Calculated properties

Formula & Symmetry & System & Theory & Maximum distance from Ti to its first-shell neighbors [Å] & Relative volume variation [%] \\
\hline
TiNb4N5 & C2/m, #12 & at 3 GPa & r2SCAN & 2.110 & -1.001 \\